Within mBJ, ordered In0.5GaAl0.5O3 in R-3 is found to have a hole effective mass mh* harmonically averaged over directions of 2.101 m_e.
Within GLLB-SC, Mg6TeS4Se in Cm (remark: doubtful) is found to have a hole effective mass mh* harmonically averaged over directions of 1.023 m_e.
CaGe2Br6 in R-3m was studied in SOGGA, where its hole effective mass mh* harmonically averaged over directions equals 2.046 m_e.
SrSb2HfO6 in R3 was studied in DFT (PBEsol) (remark: doubtful), where its hole effective mass mh* harmonically averaged over directions equals 4.813 m_e.